Calculated properties

stishovite (SiO2) (space group P42/mnm), (001) slab, t_film = 4.0 Å / GGA-PBEsol / electron affinity: 4.95 eV; vs experiment: SiO2 (amorphous): electron affinity = 0.9 eV (300 K, approximate)
4H-SnSe2, sheet, 3-layer slab / DFT-LDA (remark: doubtful) / electron affinity: 5.77 eV; vs experiment: SnSe2 (P-3m1): electron affinity = 5.18 eV (n-type)
ordered Ga0.8Al0.2Bi (100) (space group Imm2), t_film = 9.0 Å / GGA-PBEsol / electron affinity: 3.95 eV
Hf2N2S (11-20) (space group P63/mmc), t_film = 3.6 Å / revPBE / electron affinity: 4.01 eV
ordered GeS0.4Te0.6 (010) (space group Cm), t_film = 8.0 Å / GGA-PBE / electron affinity: 3.94 eV
In4AlN2Sb3 (11-20) (space group R3m), t_film = 8.3 Å / GGA-PBEsol / electron affinity: 4.34 eV
1T-HfSe2, sheet, 3-layer slab / PBE+D3(BJ) / electron affinity: 5.06 eV
MgZn2Te3, (100) film, t_film ≈ 11 Å, surface ∥ parent {110}_cubic / GGA-PBEsol / electron affinity: 3.44 eV
Cs2GeF6 (110) (space group Fm-3m), t_film = 13.0 Å / PBE0@PBE / electron affinity: 1.41 eV
MgPbSSe (11-20) (space group R3m), t_film = 4.0 Å / GGA-PBE / electron affinity: 2.84 eV
rutile SnO2 (space group P42/mnm), (100) surface, 4.8 Å film / r²SCAN / electron affinity: 6.07 eV; vs experiment: SnO2 (P42/mnm): electron affinity = 4.8 eV
Al5P3As2 (space group Imm2), (100) surface, 5.9 Å film / HSEsol / electron affinity: 5.08 eV